r²SCAN gives In$_{2}$Al$_{2}$PAs$_{3}$ (space group P3m1, No. 156) (+1.2% (10$\bar{1}$0) biaxial strain) (remark: without LO-TO splitting) a highest Γ-point phonon frequency of 415 cm^-1. PET-MAD-S 1.6 (machine-learned potential) predicts that Zr2TiNb6 (space group Fmmm) (at 9 GPa) (remark: without LO-TO splitting) has a highest Γ-point phonon frequency of 197 cm^-1. PET-MAD-S 1.6 (machine-learned potential) predicts that MgHg$_{3}$SeTe$_{3}$ (space group R3m, No. 160) (lattice fixed to that of MgCd$_{3}$SeTe$_{3}$) (remark: without LO-TO splitting) has a highest Γ-point phonon frequency of 265 cm^-1. GGA-PBEsol predicts that Pt$_{2}$CuIn (space group Pmmm, No. 47) (remark: without LO-TO splitting) has a highest Γ-point phonon frequency of 195 cm^-1.